Computed values

At the ωB97X-D3(BJ) level, the gas-phase ligand exchange MoH2(EtCp)2 + Zn(C2H5)2 → MoH(C2H5)(EtCp)2 + ZnH(C2H5) shows a ΔS of reaction at 1 bar and 298 K of -35.2 J/(mol K) and a ΔZPE_rxn of 1.1 kJ mol⁻¹.

At the optB88-vdW on rev-vdW-DF2 geometries level, an ordered monolayer of C6H6O (R-OH → RO* + ½ H2, R = phenyl) on pristine (110) facet of W (molecules packed at 4.04 per nm², 2 to a cell) (remark: this kind of calculation missed its lab check; such changes were mostly too negative; noisy by about 0.05 eV; a ring has leant over, and binds through its carbons) shows a Φ_coated − Φ_uncoated of -1.17 eV.

At the PBE0-D3(BJ)//ωB97X-D3(BJ) level, InCl3 + SiH(CH3)3 → InHCl2 + SiCl(CH3)3 (gas-phase ligand exchange) (remark: not checked against measurements) shows a ΔH of reaction at 298 K of -27.6 kJ mol⁻¹.

At the DFT-r2SCAN level, an O atom (bonded to 2 In and 2 Ga; to 3 In and 1 Ga without the defect; 2.17 Å from the defect) at an O vacancy (charge +2; the missing O was bonded to 2 In and 2 Ga; nearest metals Ga at 2.3 Å, In at 2.3 Å, Ga at 2.4 Å, In at 2.6 Å and Ga at 3.4 Å) in amorphous In-Ga mixed oxide with a molar In-to-Ga ratio of 3:1 (remark: not checked against measurements; a learned potential made the glass; includes a lasting rearrangement of the glass; without the cell's charged background, about 0.2 eV higher per unit of positive charge; with the core hole its sign may differ) shows an initial-state contribution to the O 1s binding energy shift from the average over O atoms in the defect-free film of 0.83 eV and an O 1s binding energy shift without final-state effects, relative to the same atom in the absence of the defect of 0.86 eV.